Calculated properties

SnSi3Te8 (space group C2) | HSE06 | mean distance from the Te site to its 2 nearest neighbours: 2.580 Å
C$_{6}$H$_{4}$Br$_{2}$O$_{2}$Te (space group Pc) | HSE06+D3 | mean distance from the Te site to its 2 nearest neighbours: 2.056 Å
C$_{28}$H$_{10}$F$_{8}$Te$_{4}$ (space group P2$_{1}$/c) | HSE06+D3 | mean distance from the Te site to its 2 nearest neighbours: 2.065 Å